DFT results

| crystal | system | functional | remark | Ea(D) of the defect (q = +2, 100–400 °C) [eV] | log10 of the pre-exponential factor of the diffusion coefficient in cm²/s, q = +2, from 100 to 400 °C |
|---|---|---|---|---|---|
| O-site vacancy in an amorphous InGaZnO4 model cooled at 3 K/ps | 168-atom supercell, sample 6 | HSE06 + transition-state theory with r2SCAN prefactors | a learned potential made the glass; not checked against measurements | 1.43 | -1.4 |